Simulation summary

[r2SCAN] Ir2NiTi in P4/mmm, no. 123: elastic constant (C11) = 451 GPa, elastic constant (C12) = 186 GPa, elastic constant (C13) = 217 GPa, elastic constant (C33) = 391 GPa, elastic constant (C44) = 192 GPa, elastic constant (C66) = 205 GPa
[r2SCAN+U] Cu2F9Ni in C2, no. 5: hole mass (along b) = 1.4 m_e, hole mass (at 19° from [10−1]) = 1.5 m_e, hole mass (along [101]) = 8.0 m_e
[r2SCAN+U] CaInCr2O8 in I-4m2: nearest neighbours (Cr–O) = 1.65 Å, nearest neighbours (In–O) = 2.31 Å, nearest neighbours (Ca–O) = 2.32 Å
[HSE06] CsP2RbYb2 in P4mm, no. 99: theoretical least direct gap = 1.64 eV, theoretical band gap with spin-orbit coupling = 1.08 eV, theoretical least direct gap with spin-orbit coupling = 1.12 eV